| Compound | Space group | System | Method | Remark | Result |
|---|---|---|---|---|---|
| tetragonal TaIr3Al2 | P4/mmm | - | GGA-PBEsol | - | volume 14.1 Å³ per atom |
| infinite-layer SrCuO2 | P4/mmm | - | PET-OMAD-S (machine-learned potential) | - | bulk modulus 119 GPa |
| Ga2AlBAs4 | P3m1 | - | GGA-PBEsol | - | elastic constant C44 37.94 GPa; Poisson's ratio (Hill average) 0.256; Vickers hardness (empirical estimate) 6.899 GPa; longitudinal speed of sound in a polycrystal 5.355 km/s; transverse speed of sound in a polycrystal 3.067 km/s; elastic Debye temperature 371.4 K |
| tetragonal ordered Mg0.25Cd0.25Zn0.5S | I-42m | +0.75% [110] uniaxial strain | r²SCAN+D3(BJ) | - | mean electronic relative permittivity 4.972; long-wavelength refractive index (mean over directions) 2.230 |
| tetragonal SiS2 | I-42d | (100) plane strained biaxially by -0.8% | HSE | - | calculated band gap 4.17 eV |
| trigonal Ti5MoAl2C4 | P-3m1 | - | r²SCAN+rVV10 | - | density of states within about 0.4 eV of the Fermi level 0.329 states/eV per atom |
| hexagonal Ti4AuSiN2 | P-6m2 | - | HSE | - | density of states within about 0.2 eV of the Fermi level 0.307 states/eV per atom; shear modulus (Hill average) 98.60 GPa; Young's modulus (Hill average) 254.1 GPa; elastic constant C11 313.6 GPa; elastic constant C12 142.0 GPa; elastic constant C13 133.6 GPa |
| orthorhombic HfSc2Mn3Ge3 | Amm2 | - | HSE | - | calculated band gap 0.00 eV |
| cubic TiCrNiAl | F-43m | +2.4% uniaxial deformation along [001], cell otherwise fixed | LAK | - | magnetic moment 1.25 μB per atom |
| AgNi2Co3 | P4/mmm | - | EAM (force field) | doubtful: it relaxed to a cell whose proportions differ from the given one's by over 8%; without LO-TO splitting | highest zone-center phonon 298 cm⁻¹ |
| orthorhombic ordered Mg0.2Zn0.8Se0.2Te0.8 | Imm2 | +1.2% [001] uniaxial strain | r²SCAN | without LO-TO splitting | highest zone-center phonon 304 cm⁻¹ |
| tetragonal MgRhN | P42/mmc | - | PET-MAD-S 1.6 (machine-learned potential) | - | highest zone-centre vibration of the computed cell 931.0 cm⁻¹ |
| hexagonal AuInBi | P63mc | - | GGA-PBEsol | - | density of states within about 0.2 eV of the Fermi level 0.482 states/eV per atom |
| trigonal Pd3AgCu2 | P-3m1 | - | GGA-PBEsol | - | bulk modulus 176 GPa |
| orthorhombic GaAlBP3 | Imm2 | - | revM06 | - | calculated smallest direct gap 2.967 eV |
| orthorhombic SiSe2 | C2221 | - | r²SCAN | - | lowest optical phonon at the zone centre (negative if imaginary) -30.47 cm⁻¹; mean electronic relative permittivity 5.875; long-wavelength refractive index (mean over directions) 2.424 |